DFT results

At the RPBE-D3(0) on r2SCAN+rVV10 geometries level, one O₂ molecule on free-standing graphene with a V_2 defect whose 4 edge carbons are exchanged for O (remark: r2SCAN+rVV10 missed its lab check on the few such cases measured; may not be converged; one such state, which may not be the lowest) shows an energy relative to the free gas (chemisorbed) of 0.65 eV.